Computed values

compound  symmetry  case  method  remark  result
H-passivated Ge(001)-(2×1)  -  reaction H* + H* → H2(g) (recombinative desorption; both atoms leave one Ge atom) with both atoms from the first of two neighbouring top atoms that aren't dimerised (GeH-H and GeH-H), lateral cell area of 2.56 nm²  ωB97M-V//r2SCAN+rVV10 with a CCSD(T) cluster correction  r2SCAN+rVV10 missed its lab check on barriers  activation barrier 1.83 eV; reverse barrier (from the adsorbed products) 0.62 eV
clean W(110) surface  -  reaction MoCp2H2 → MoH(C5H5)2* + H* (MoCp2H2 = bis(cyclopentadienyl)dihydridomolybdenum) at a full inhibitor layer of aniline (bound by aniline → C6H6N* + ½ H2; 2.0 per nm²), less one molecule per cell,, slab cell with a surface area of 1.48 nm²  rev-vdW-DF2//r2SCAN+rVV10  not checked against measurements; an unconfirmed saddle  transition-state energy (relative to the separated reactants) -4.11 eV; activation barrier (from the adsorbed state) 0.04 eV; shift of the transition-state energy by the inhibitor (inhibited less uninhibited surface, each at its best site) 0.36 eV
the reaction Mo((CH3)3CN)2(N(CH3)2)* → Mo((CH3)3CN)2* + N(CH3)2* on Si-terminated hexagonal MoSi2(10-11)  -  -  r2SCAN+rVV10//rev-vdW-DF2  this method puts whole depositions too far uphill  reaction energy (each species adsorbed separately) -0.62 eV
wurtzite CoO(0001) with 5.7 bridging OH per nm² (a model of native cobalt oxide)  -  H2 adsorbed, slab cell with a surface area of 1.40 nm²  r2SCAN+rVV10  not checked against measurements  molecular adsorption energy (negative if bound) -0.11 eV
near-interface interstitial H atom in the Al₂O₃-on-GaN(0001) stack  -  2.5 Å inside GaN from interface 1, where its (0001) Ga face meets Al₂O₃, bonds to 1 N in charge state +1 and to 2 Ga in charge state -1  DFT-r2SCAN  one site in one model; shallow levels aren't counted; its depth differs with its charge  stable charge across the gap of GaN 1 e
solution-phase oxidation by HO₂⁻ of the Si–Ge linkage in SiHF₂–GeH₃ (a cluster mimicking SiGe, with water as solvent)  -  explicit solvation by 3 extra waters, 1 molar etchant, oxidation in more than one elementary step  PBE0-D3(BJ)/SMD//B3LYP-D4  this method missed its lab check; no saddle was found, so a constrained structure stands in for it; in ωB97M-V/SMD it lies below a neighboring minimum, so is no barrier from that side  Gibbs energy of the first transition state relative to the separated reactants (Si-O forms, 25 °C) 20.4 kJ/mol
HF-modified hydroxylated α-cristobalite SiO₂(101), starting from 4.9 single silanols per nm² and adsorbing 1.2 HF per nm²  -  removal of one surface atom as H2O(g), A = 1.63 nm² per surface cell  HSE06//r2SCAN+rVV10  not checked against measurements; an upper bound  removal energy (at the easiest site found, with any ligands taken from the surface) 0.58 eV
gas-phase reaction Ir(acac)(cod) + H2 → IrH(cod) + Hacac  -  acac: acetylacetonato, cod: 1,5-cyclooctadiene  r2SCAN-D4//ωB97M-V  not checked against measurements; the saddle lies below the separated products; oxidative addition wasn't searched  activation enthalpy at 298 K (one step, from separated reactants) 105.9 kJ/mol
one Rh atom on free-standing monolayer 1H-MoSe2 with O in place of one Se of the upper face  -  -  RPBE on r2SCAN+rVV10 geometries  the same calculation in r2SCAN+rVV10 missed its lab check  binding energy (at its deepest site, against the free atom, positive if bound) 2.17 eV; energy relative to the free atom (at the transition state for passing through) 0.07 eV; energy relative to an adatom on the pristine sheet (at its deepest site) -0.06 eV; energy relative to an adatom on the pristine sheet (at the transition state for passing through) 2.18 eV
metallic rhodium  Fm3̄m  substitutional Os on the Rh site at the 1/2⟨110⟩ 60° dislocation, 1/2⟨110⟩(111) slip system, dislocation line along ⟨110⟩, one defect every 8.0 Å along the dislocation  DFT-PBEsol  the same calculation in r2SCAN missed its lab check in other metals; only the best place tried, as it's hardly bound or is repelled  binding energy to the dislocation (positive if they attract) 0.02 eV
copper  Fm3̄m  interstitial B paired with Al substituting for Cu, separated by 4.06 Å, 1 host atom adjacent to both, 6 Cu around B, 108-site supercell  DFT-r2SCAN  -  shortest B-Cu distance 1.94 Å
SiBCN glass (H atomic fraction 8%, model stoichiometry Si₂₈B₂₄N₅₄C₈H₁₀)  -  one CO2 molecule, site: bottleneck of one cell, ring atoms: 7 Si, 4 B, 1 C, 10 N, center to nearest atom of undisturbed glass: 2.17 Å, closest contact: O–H 2.05 Å  r2SCAN on r2SCAN+rVV10 geometries  not checked against measurements; the glass is a bond-switching model; for the intact gas, which may also react with the glass  barrier to permeation (highest point of the easiest path through the glass, relative to the free gas) 1.20 eV; barrier to diffusion (highest point of the easiest path through the glass, relative to the lowest site) 1.40 eV
individual Ir adatom on Co(0001) at +3% (tensile) in-plane biaxial strain  -  -  transition-state theory on RPBE  not checked against measurements; only a scale, as the barrier is under 3 kT  rate per path of hopping in the easiest direction (400 °C) 1.4e+11 s⁻¹
O site occupied by N in a stack of amorphous SiO₂ between two W(110) contacts with an extra 1.8 O per nm²  -  within the amorphous SiO₂ layer, d = 9.2 Å from the electrode's outermost plane, interface 1, 2 Si neighbours, 8.8×10¹³ cm^-2  LAK  one site in one model  charge state at the electrode's Fermi level -1 e
cleavage of adsorbed SiCl₂N(C(CH₃)(NCH₃))(CH₃) into surface-bound N,N'-dimethylacetamidinate and SiCl₂ on the silicon-terminated (011) face of IrSi (axes chosen so that b < a < c)  -  Me-amd: N,N'-dimethylacetamidinate  rev-vdW-DF2  -  N-Si distance in the transition state (breaking bond) 2.56 Å; magnitude of the transition state's imaginary frequency (rigid slab) 130 cm-1; net Bader charge on the adsorbate in the transition state -0.96 e; zero-point correction to the forward barrier -0.06 eV
3C-silicon carbide  -  substitutional nickel on the silicon site (Ni_Si), charge state +2  DFT-r2SCAN  -  distance from Ni to C (the 4 nearest C) 1.91 Å; stretching force constant between Ni and C (the 4 nearest C) 6.7 eV/Å²
gas-phase reaction BiH2(NiPr2) → BiH2(NHiPr) + propene  -  -  transition-state theory on ωB97M(2)//PBE0-D3(BJ)  not checked against measurements  log10 of the high-pressure rate constant in s⁻¹ (200 °C) -14.5; log10 of the high-pressure rate constant in s⁻¹ (300 °C) -9.5; log10 of the high-pressure rate constant in s⁻¹ (400 °C) -6.0
polar o-ZrO₂ with 6.25% of the cations replaced by Ga and 1.56% of the O sites left vacant as compensation  -  zero stress, single Zr₃₀Ga₂O₆₃ SQS, single domain, axis 1 ∥ long axis, axis 3 ∥ P (fluorite reference)  DFT-HSE06  not checked against measurements  elastic constant C11 297 GPa; elastic constant C22 388 GPa; elastic constant C33 398 GPa; elastic constant C23 131 GPa; elastic constant C13 89 GPa; elastic constant C12 115 GPa
clean AlN(101̄0) slab  -  surface Al atom (bonded to 3 N, and to O of the adsorbate; 0.1 Å above the adsorbate-free surface's top heavy atom) beside reacted EtOH (split into C2H5O (on Al) and H (on N)), surface coverage 1.08 nm⁻²  HSE06 ΔSCF on r2SCAN+rVV10 geometries  its lab check passed, but had no case like this; other products may be lower  core-level Al 2p3/2 binding-energy shift (relative to the substrate's own line) 0.39 eV
the second transition state in the aqueous cleavage of the In-O bond of In(OH)2(H2O)-OGa(OH)2(H2O) (a cluster model of an oxide of In, Ga, Zn or Sn, such as IGZO or ITO) by H3PO4  -  3 further explicit waters, etchant at 1 mol/L, a path on which the metal first binds the new group; at this point: 2 H transfers  B3LYP-D4/C-PCM  -  In-O distance (bond to the leaving group) 2.169 Å; magnitude of the imaginary frequency 741 cm-1
amorphous In-Ga-Zn-O (In:Ga:Zn = 2:2:1)  -  Zn atom (bonded to 5 O at 2.02 to 2.24 Å), melt-quench model no. 1, without defects  HSE06 on r2SCAN geometries  such values missed their lab check; a learned potential made the glass  quadrupole coupling C_Q of ⁶⁷Zn 10.5 MHz
Pca2_1 Hf₀.₅Zr₀.₅O₂ (001) slab in vacuum (6 cation layers)  -  polar axis along c, alternating Hf/Zr layers, substitution of 2 F for one O, 2 per face per 26 Å² cell, face polarity labels taken from the as-cut slab  HSE06 on r2SCAN+rVV10 geometries  not checked against measurements; the film left that phase as it relaxed, and what it became depends on the search; rough, as the bare film leaves this phase  energy change from the bare film (per O replaced by 2 F, taking up HF and giving off H2O, negative if favorable) -2.443 eV
formation of SiH₃(OH) and Ge(OH)₃(NH₂) from NH₃ and Ge(OH)₃(OSiH₃) in aqueous solution  -  solutes in molecular (undissociated) form, 1 M in pure water, implicit solvation only  r2SCAN-D4/SMD//B3LYP-D4  checked against only a few measurements  Gibbs energy of reaction at 25 °C 25.6 kJ/mol
hydroxylated m-HfO₂(1̄11) (2.3 terminal OH and 2.3 μ-OH per nm²)  -  band of the symmetric C-H stretch of CH3 bonded to Si (the lower in wavenumber of 2 such; one mode per cell) at the reacting site after the step O-H* + SiMe2(NMe2)2 → O-SiMe2(NMe2)* + HNMe2, A_cell = 1.3 nm²  r2SCAN+rVV10  not checked against measurements; the product may have lower forms  infrared intensity (per cell, field normal to the surface) 0.0 km/mol